DFT results

Ru2Si (Pnma), interstitial C next to a vacancy of Ru, vacancy on the 4c Ru site whose nearest neighbor is Si at 2.44 Å, in another hole beside the vacant site
functional: PBEsol
remark: not checked against measurements
formation energy relative to that of another arrangement of the same pair: -0.35 eV
formation energy relative to that of C's most stable site (extreme Ru-rich limit, where a native defect costs no energy): 1.26 eV
formation energy relative to that of C's most stable site (extreme Si-rich limit, where a native defect costs no energy): 0.58 eV
formation energy relative to that of C's most stable site (chemical potentials midway between their two extremes): 0.92 eV